Calculated properties

Calculations on copper aluminum disulfide (space group No. 84) (same cell size and shape as CuAlSe$_{2}$) with DFT (r2SCAN) yield a directional harmonic mean hole mass ⟨1/m$_{h}$*⟩⁻¹ of 1.546 m0, an isotropic shear modulus μ (Hill approximation) of 6.57 GPa, an aggregate Young's modulus Y (VRH) of 15.14 GPa, a second-order elastic constant C$_{11}$ of 12.59 GPa and a second-order elastic constant C$_{12}$ of -1.89 GPa. When unstrained CuAlS2 (I-42d) is measured, the hole mass is 1.1 m_e (single crystal, heavy holes, topmost valence band V1, from exciton translation mass 1.0-1.3, exciton reflectivity analysis).
With DFT (r2SCAN), we obtain for AlSc$_{4}$YN$_{6}$ (space group No. 10) a directional harmonic mean hole mass ⟨1/m$_{h}$*⟩⁻¹ of 0.369 m0.
Calculations on C6H10INO2 (space group P-1) (at 2 GPa) with r2SCAN+D3(BJ) (remark: doubtful) yield a directional harmonic mean hole mass ⟨1/m$_{h}$*⟩⁻¹ of 2.879 m0.
With SCAN+rVV10, we obtain for Ti3Pt2NiSi3 (space group Cc) (remark: doubtful) a directional harmonic mean hole mass ⟨1/m$_{h}$*⟩⁻¹ of 0.895 m0.
Calculations on Al$_{4}$Te$_{4}$BrClI$_{2}$ (space group No. 1) with rev-vdW-DF2 yield a directional harmonic mean hole mass ⟨1/m$_{h}$*⟩⁻¹ of 0.598 m0.
Calculations on C$_{8}$H$_{12}$P$_{4}$ (space group No. 2) (pressure: 3 GPa) with rVV10 (remark: doubtful) yield a directional harmonic mean hole mass ⟨1/m$_{h}$*⟩⁻¹ of 1.115 m0.
With DFT (r2SCAN), we obtain for Be$_{4}$NaAs$_{2}$P (space group No. 12) a directional harmonic mean hole mass ⟨1/m$_{h}$*⟩⁻¹ of 0.362 m0.
With DFT (LDA), we obtain for Cu$_{2}$MgI$_{4}$ (space group No. 121) a directional harmonic mean hole mass ⟨1/m$_{h}$*⟩⁻¹ of 0.591 m0.
Calculations on Zn$_{2}$PbCs$_{2}$S$_{4}$ (space group No. 12) with DFT (PBEsol) yield a directional harmonic mean hole mass ⟨1/m$_{h}$*⟩⁻¹ of 1.124 m0, an isotropic shear modulus μ (Hill approximation) of 18.31 GPa, an aggregate Young's modulus Y (VRH) of 45.91 GPa, a 50th-percentile optical transition energy of 5.040 eV and a Voigt-Reuss-Hill Poisson ratio ν$_{VRH}$ of 0.254.
Calculations on YNaRbCsCl$_{6}$ (space group No. 216) (-2.4% biaxial strain in (001), no Poisson relaxation) with DFT (r2SCAN) (remark: doubtful) yield a directional harmonic mean hole mass ⟨1/m$_{h}$*⟩⁻¹ of 1.644 m0.
With DFT (LDA), we obtain for CIN (space group No. 160) a directional harmonic mean hole mass ⟨1/m$_{h}$*⟩⁻¹ of 1.715 m0.
Calculations on SnCsPBr$_{6}$ (space group No. 149) with DFT (PBEsol) (remark: doubtful) yield a directional harmonic mean hole mass ⟨1/m$_{h}$*⟩⁻¹ of 4.500 m0.
Calculations on C$_{25}$H$_{23}$NSe (space group No. 5) with rVV10 (remark: doubtful) yield a directional harmonic mean hole mass ⟨1/m$_{h}$*⟩⁻¹ of 6.095 m0.
With DFT (PBEsol), we obtain for Al$_{3}$BP$_{4}$ (space group No. 160) a directional harmonic mean hole mass ⟨1/m$_{h}$*⟩⁻¹ of 0.336 m0.
With DFT (r2SCAN), we obtain for Pd$_{2}$Sr$_{2}$TeSeO$_{12}$ (space group No. 5) a directional harmonic mean hole mass ⟨1/m$_{h}$*⟩⁻¹ of 3.385 m0.
With HLE17, we obtain for Cd$_{2}$BeMgTe$_{4}$ (space group No. 156) (same cell size and shape as MgBeZn$_{2}$Te$_{4}$) a directional harmonic mean hole mass ⟨1/m$_{h}$*⟩⁻¹ of 0.469 m0.